Simulation summary

At the DD-PBE0 on HSE06 geometries level, B on the Al site neighboring O on the N site (B_Al–O_N) in wurtzite AlN (P63mc) (charge 0, spin 1/2, about Cs symmetry, nucleus: Al with 4 N at 1.89 to 1.92 Å, 3.11 Å from the atom with the most spin, mean of 2 alike) shows an e²qQ/h of ²⁷Al of 1.86 MHz and a local spin population from Voronoi analysis of 0.013 electrons.

According to DD-PBE0 on HSE06 geometries, C on the O site neighboring Zn on the Al site (C_O–Zn_Al) in alpha-Al2O3 (charge 0, spin 1/2, about C1 symmetry, nucleus: Al with 6 O at 1.83 to 1.98 Å, 2.89 Å from the atom with the most spin) (remark: this charge is never the stable one; the sign means little, as η is near 1) has an e²qQ/h of ²⁷Al of 3.74 MHz.